Calculated properties

formula	symmetry	system	method	remark	result
barium zincate(100) surface	No. 33	12.6 Å thin film	HSE06 hybrid DFT	-	calculated bandgap energy 2.96 eV
AlC₃Mg₂Nb₆	No. 8	-	WC	doubtful: it includes the strain energy of another functional's geometry	mixing enthalpy with respect to R3m MgNb₂C and R3m AlNb₂C -0.734 meV/atom
AuCu2Zn	I-4m2	(100) surface, 3.8 Å film	HSEsol	doubtful	work function Φ 4.66 eV
Al₄NiPt₂	No. 166	-	HSE06 hybrid DFT	-	calculated bandgap energy 0.00 eV
TaRh2Ga	P4/mmm	-	PET-MAD-S 1.6 (machine-learned potential)	-	elastic stiffness coefficient c44 103.2 GPa; Poisson's ratio (Voigt–Reuss–Hill average) 0.306; longitudinal sound speed in the polycrystalline material 5.028 km s⁻¹; polycrystalline shear wave velocity 2.660 km s⁻¹; Debye temperature derived from elastic moduli 362.3 K
HgSe₂Te	No. 12	nanosheet, 2-layer slab	HSE06+D3	-	E_vac − E_VBM 5.32 eV
Ga₂Mn₂Se₅	No. 164	nanosheet, number of layers: 1	DFT-LDA	not the ground state	work function Φ 4.09 eV
S₄SnW	No. 59	-	vdW-DF3-opt1	doubtful: it includes the strain energy of another functional's geometry	ΔHf -0.46 eV atom⁻¹
CdHgS2	R3m	(11-20) surface, 8.3 Å film	HSE06@PBE	-	calculated minimum vertical band gap 1.975 eV
ZrTiAg	P4/nmm	(101) surface, 9.7 Å film	r2SCAN meta-GGA	-	density of electronic states g(E) within roughly 0.2 eV on either side of the Fermi level 1.170 states/eV per atom
Ga₅InSe₃Te₃	No. 8	-	r2SCAN+D3(BJ)	-	a-axis lattice constant 17.15 Å; b 3.968 Å; cell parameter along the c axis 10.42 Å; D_calc 5.239 g cm⁻³; mean NN distance 2.512 Å; β (conventional cell) 104.3 °
Ba₂Ca₂OP₂	No. 139	-	WC	doubtful: it includes the strain energy of another functional's geometry	ΔHf -1.72 eV atom⁻¹
AgPd₄Sc₃	No. 166	neutral vacancy on the Pd sublattice (next to 3 Ag, 6 Pd and 5 Sc), supercell size: 32 atoms, reference: pure elements	r2SCAN+SOC	doubtful	formation enthalpy 1.46 eV
InLu₂Ni₂(100) surface	No. 127	3.6 Å thin film	HISS+SOC	doubtful	work function Φ 3.05 eV
copper(I) tetrabromoaluminate	No. 112	Zn substitutional on Al, 1-in-4 replacement	GGA-PBEsol	-	largest on-site spin moment 0.161 Bohr magnetons
As₄Ca₂NbNi₃	No. 21	La substitutional on Ca, 1-in-6 replacement	WC	doubtful: it includes the strain energy of another functional's geometry	ΔE_sub -0.51 eV